Simulation summary

crystal; symmetry; system; functional; computed widest DOS gap near the Fermi level EF [eV]; computed HOMO-LUMO gap [eV]; net spin magnetization integrated over the cell [μ_B]; largest local magnetic moment (spin contribution) [μ_B]
Pb4S3Se; R-3m; V(S)⁰ defect (site 2 of 2), supercell size: 32 atoms; DFT-HSE06; 0.256; 0.256; 0.000; 0.000